Computed values

We ran Boltzmann equation in r2SCAN+rVV10 on AuAlSiTe₄ [I4̄] (temperature: 300) and found that its orientation-averaged phonon thermal conductivity at 300 K from r²SCAN Boltzmann transport calculations is 1.43 W/(m K), its minimum over directions of the lattice thermal conductivity κl at 300 K from r2SCAN Boltzmann transport is 1.28 W/(m K), its anisotropy factor κ_lat(max)/κ_lat(min) at T = 300 K from the BTE with the r2SCAN meta-GGA is 1.17, its mean phonon Γ/ω at 300 K (r2SCAN BTE) is 2.33 % and its wave-like tunneling fraction of the lattice thermal conductivity at 300 K from the Boltzmann transport equation with r2SCAN is 4.13 %.